Calculated properties

1. SnWO5 (Pmc21), +2% uniaxial strain along [001]: PBEsol (remark: doubtful: two programs disagree under PBEsol) hole eff. mass (directional harmonic avg.) 4.669 m0
2. monoclinic AlGa3P4 (Cm, No. 8), ε_biax = +3% in the (001) plane: PBE hole eff. mass (directional harmonic avg.) 0.240 m0, energy relative to the unstrained structure 17.00 meV/atom, average in-plane normal stress (+ tensile, − compressive) 4.183 GPa